Within rev-vdW-DF2, Pb5Se2I6 (C2/m) is found to have a formation enthalpy of -0.79 eV/atom.
Within WC, Mg2Pb3S3Se2 (R-3m) is found to have a formation enthalpy of -0.84 eV/atom.
ScZn5 (P6/mmm) was studied in r2SCAN (remark: doubtful: it includes the strain energy of another functional's geometry), where its formation enthalpy equals -0.25 eV/atom.
Within rVV10, CuAlSnSe4 (I-4) is found to have a formation enthalpy of -0.49 eV/atom.
Within vdW-DF-cx, In2Sn (Fm-3m) is found to have a formation enthalpy of 0.06 eV/atom.
Within SevenNet-l3i5 (machine-learned potential), ordered Mg0.5Cd0.5S (Pmc21) is found to have a formation enthalpy of -1.02 eV/atom.
MnNi5 (P-62m) was studied in r2SCAN, where its formation enthalpy equals -0.08 eV/atom.
Hf5Rh (C2/m) was studied in MACE-MPA-0 (machine-learned potential), where its formation enthalpy equals -0.29 eV/atom.
Within PBEsol, Be2Zn3Se2Te3 (R3m) is found to have a formation enthalpy of -0.44 eV/atom.
IrRh7 (Fm-3m) was studied in SCAN (remark: doubtful: it includes the strain energy of another functional's geometry), where its formation enthalpy equals 0.00 eV/atom.
In the lab, ZnSiO3 (phase not stated) shows a formation enthalpy of -294.6 kcal/mol (298 K). ZnSiO3 (R3c) was studied in BLYP+D3(BJ), where its formation enthalpy equals -2.23 eV/atom.
Within rVV10, C14H20AuF12N2O2 (P2/c) is found to have a formation enthalpy of -0.68 eV/atom.
W2CrMn (Fm-3m) was studied in SOGGA11, where its formation enthalpy equals 0.07 eV/atom.
Within LDA, ordered In0.5Al0.5S (I-42d) (remark: doubtful: it includes the strain energy of another functional's geometry) is found to have a formation enthalpy of -0.83 eV/atom.
CaCuBi (P63mc) was studied in PET-OMat-S (machine-learned potential), where its formation enthalpy equals -0.46 eV/atom.
Within r2SCAN, Pb3Nb2ZrO9 (P-3m1) is found to have a formation enthalpy of -2.33 eV/atom.